DFT results

When K2N2F (C2/m) is calculated with hybrid DFT (HSE06) (remark: doubtful: it includes the strain energy of another functional's geometry), the formation energy is -1.06 eV per atom.
When La3AuGa2 (P4/mmm) is calculated with WC (remark: doubtful: it includes the strain energy of another functional's geometry), the formation energy is -0.58 eV per atom.
When Ni2CuS6 (C2/m) is calculated with MACE-MPA-0 (machine-learned potential) (remark: doubtful: it includes the strain energy of another functional's geometry), the formation energy is -0.13 eV per atom.
We ran DFT (LDA) on LiZrSe2 (P-3m1) (remark: doubtful: it includes the strain energy of another functional's geometry) and found that its formation energy is -1.42 eV per atom.
We ran rev-vdW-DF2 on In6Ga2Te5SeS2 (Cm) and found that its formation energy is -0.36 eV per atom.
When Mg2Pd8Zn (P4/mmm) is calculated with DFT (r2SCAN), the formation energy is -0.39 eV per atom.
When Mg2HgZnSe3S (Cm) is calculated with hybrid DFT (HSE06), the formation energy is -1.01 eV per atom.
We ran DFT (r2SCAN) on PbZrO3 (R3c) and found that its formation energy is -2.77 eV per atom.
When BaCa2Ti3F18 (Immm) is calculated with BEEF-vdW (remark: doubtful: it includes the strain energy of another functional's geometry), the formation energy is -3.74 eV per atom.
When Mg2ZnV2O8 (C2/m) is calculated with DFT (PBEsol), the formation energy is -2.41 eV per atom.
When LaCu2P2 (P4/nmm) is calculated with vdW-DF2 (remark: doubtful: it includes the strain energy of another functional's geometry), the formation energy is -0.56 eV per atom.
When TlSe-type TlInTe2 (I4/mcm) is calculated with rSCAN (remark: doubtful: it includes the strain energy of another functional's geometry), the formation energy is -0.46 eV per atom.
When Zr2CoGe (P21/m) is calculated with hybrid DFT (HSE06) (remark: doubtful: it includes the strain energy of another functional's geometry), the formation energy is -0.50 eV per atom.
When AgCu2 (I4/mmm) is calculated with vdW-DF-C09, the formation energy is 0.09 eV per atom.
When Ag3Hg2In3Te8 (P-4) is calculated with DFT (PBEsol), the formation energy is -0.20 eV per atom.
When HfIr2In (I4/mmm) is calculated with PET-MAD-S 1.6 (machine-learned potential), the formation energy is -0.75 eV per atom.